Computed values

At the r2SCAN level, the +2 charge state of the peroxide created when holes self-trap in amorphous InGaZnO4 with its density lowered to 4.75 g/cm³ (within a few Å of a VBM O site, initial bond lengths: O–Zn 1.87 Å, O–In 2.08 and 2.10 Å) (remark: a learned potential made the glass; not checked against measurements, and a related check on crystals missed; one site in one model; the holes would rather be in the valence band) shows a transition level ε(0/+2) measured down from the CBM of 1.71 eV and a transition level ε(0/+2) measured from the VBM of -0.11 eV. At the DD-PBE0 level, vacant O site in amorphous In–Ga–Zn oxide (In:Ga:Zn = 3:1:1) (168-atom supercell, sample 2) (remark: a learned potential made the glass; not checked against measurements) shows a +2/0 transition level depth below the conduction band edge, from the global-minimum site of each charge state of -0.52 eV. At the r2SCAN level, hydrogen interstitial (H_i) in amorphous Ga-Zn oxide with Ga:Zn = 5:1 (site-averaged) (remark: a learned potential made the glass; not checked against measurements; the RPA puts such levels lower in energy) shows a conduction band minimum minus the (+1/-1) transition level (hydride centers only at charge -1) of -0.48 eV. According to HSE06, O2 as a molecular interstitial in an amorphous oxide with cation composition In:Ga = 1:1 (at a site beside a void where it rests at charge 0 as a triplet O2 molecule, with O bonded to In at 2.43 Å, and O bonded to In at 2.42 Å) (remark: a learned potential made the glass; not checked against measurements, and a related check on crystals missed; one site in one model) has a transition level ε(−2/0) measured down from the CBM of 0.54 eV, a transition level ε(−1/0) measured down from the CBM of 0.92 eV and a transition level ε(−2/−1) measured down from the CBM of 0.16 eV. According to HSE06 (relaxed in HSE06), hydrogen interstitial (H_i) in amorphous In-Zn oxide with In:Zn = 1:3 (153-atom supercell, sample 4) (remark: a learned potential made the glass; not checked against measurements; the RPA puts such levels lower in energy) has a level depth E_C − ε(+1/-1) with each charge at its own most stable site (charge -1 limited to the hydride form) of -0.98 eV and a +1/-1 transition level depth below the conduction band edge, from the global-minimum site of each charge state of -0.96 eV. At the r2SCAN level, vacant O site in amorphous In–Ga–Zn oxide (In:Ga:Zn = 1:1:2) (162-atom supercell, sample 2) (remark: a learned potential made the glass; not checked against measurements; the RPA puts such levels lower in energy) shows a +2/0 transition level depth below the conduction band edge, from the global-minimum site of each charge state of -0.45 eV. According to r2SCAN, N on O's site in amorphous In-Ga-Zn oxide (In:Ga:Zn = 2:1:1) (at an O site originally bonded to Zn at 1.94 Å, In at 2.12 Å, In at 2.14 Å, In at 2.19 Å) (remark: a learned potential made the glass; not checked against measurements, and a related check on crystals missed; a single hole may be bound too weakly; one site in one model) has a transition level ε(0/+1) measured down from the CBM of 0.71 eV, a transition level ε(−1/0) measured down from the CBM of 0.73 eV, a transition level ε(0/+1) measured from the VBM of 0.54 eV and a transition level ε(−1/0) measured from the VBM of 0.52 eV. According to HSE06, oxygen interstitial (O_i) in amorphous In-Zn oxide with In:Zn = 1:2 (at a site where it rests at charge 0 as a peroxide ion, with O bonded to Zn at 1.99 Å, In at 2.13 Å, Zn at 2.45 Å, and O bonded to Zn at 2.08 Å, In at 2.30 Å, In at 2.31 Å) (remark: a learned potential made the glass; not checked against measurements, and a related check on crystals missed; the RPA puts such levels lower in energy; one site in one model; includes a lasting rearrangement of the glass) has a transition level ε(−2/0) measured down from the CBM of 0.79 eV. According to HSE06 (relaxed in HSE06), a single N-for-O substitution in an amorphous oxide with cation composition In:Ga:Zn = 4:2:3 (O site, originally CN = 3 with r(O–In) = 2.05, 2.10, 2.11 Å) (remark: a learned potential made the glass; not checked against measurements, and a related check on crystals missed; one site in one model) has a transition level ε(0/+1) measured down from the CBM of 1.11 eV, a transition level ε(−1/0) measured down from the CBM of 0.18 eV, a transition level ε(−1/+1) measured from the VBM of 1.74 eV, a transition level ε(0/+1) measured from the VBM of 1.27 eV and a transition level ε(−1/0) measured from the VBM of 2.21 eV. At the r2SCAN level, O interstitial in amorphous In-Ga-Zn-O (In:Ga:Zn = 10:1:1) (site forming a peroxide in charge state 0, one O bonded to Ga (1.87 Å) and In (2.24 Å), the other to two In (2.21 and 2.30 Å)) (remark: a learned potential made the glass; not checked against measurements, and a related check on crystals missed; a single hole may be bound too weakly; one site in one model) shows a transition level ε(−1/0) measured down from the CBM of -0.38 eV, a transition level ε(−2/−1) measured down from the CBM of 0.78 eV, a transition level ε(−1/0) measured from the VBM of 1.41 eV and a transition level ε(−2/−1) measured from the VBM of 0.25 eV. According to HSE06, F on O's site in amorphous In-Ga oxide (In:Ga = 3:1) (mean over sites) (remark: a learned potential made the glass; not checked against measurements; some sites trap no further electrons; some of its traps are shallow in r2SCAN, and may ionise in a larger cell) has a transition level ε(−1/+1) measured down from the CBM of -1.30 eV. According to DD-PBE0, O interstitial in amorphous In-Ga-Zn-O (In:Ga:Zn = 5:1:3) (at a site where it rests at charge 0 as a peroxide ion, with O bonded to Ga at 2.03 Å, Zn at 2.14 Å, In at 2.37 Å, and O bonded to Zn at 2.13 Å, Zn at 2.21 Å, In at 2.31 Å) (remark: a learned potential made the glass; not checked against measurements, and a related check on crystals missed; one site in one model) has a transition level ε(−2/0) measured down from the CBM of 0.96 eV and a transition level ε(−2/0) measured from the VBM of 1.92 eV.